According to r2SCAN, the Σ57 (445)[1-10] symmetric tilt grain boundary in fcc Cu (remark: a lower structure may exist; may depend on the cell's size) has a radius of the largest interstitial hole, to the nearest nucleus of 1.92 Å.